Ti1 V2 W1 (Fm-3m) by DFT (r2SCAN) -> wavelength of the dip in reflectivity 490 nm, reflectance at the dip minimum 49 %
Au1 Ga3 Ge2 Sr3 (P-62m) by DFT (r2SCAN) -> wavelength of the dip in reflectivity 420 nm, reflectance at the dip minimum 52 %
Al6 Hf1 Sc2 (P6/mmm) by DFT (r2SCAN) -> wavelength of the dip in reflectivity 560 nm, reflectance at the dip minimum 48 %
Ta5 W1 (C2/m) by DFT (r2SCAN) -> wavelength of the dip in reflectivity 550 nm, reflectance at the dip minimum 43 %
CrB-type YGe (Cmcm) by DFT (r2SCAN) -> wavelength of the dip in reflectivity 660 nm, reflectance at the dip minimum 38 %
Cu1 In1 Nd1 (P-62m) by DFT (r2SCAN) -> wavelength of the dip in reflectivity 440 nm, reflectance at the dip minimum 46 %
ordered YGe0.5Si0.5 (Amm2) by DFT (r2SCAN) -> wavelength of the dip in reflectivity 560 nm, reflectance at the dip minimum 40 %
Cl9 Cs3 Pb2 (P-3m1) by r²SCAN+rVV10 -> wavelength of the dip in reflectivity 520 nm, reflectance at the dip minimum 7 %
La1 Pd2 Sb1 (R-3m) by DFT (r2SCAN) -> wavelength of the dip in reflectivity 520 nm, reflectance at the dip minimum 29 %
UHO (F-43m) by DFT (r2SCAN) -> wavelength of the dip in reflectivity 600 nm, reflectance at the dip minimum 21 %
CaMg2Pd2Sn2 (R-3m) by DFT (r2SCAN) -> wavelength of the dip in reflectivity 480 nm, reflectance at the dip minimum 25 %
Al4 Ca1 La1 Rh2 (Amm2) by DFT (r2SCAN) -> wavelength of the dip in reflectivity 510 nm, reflectance at the dip minimum 44 %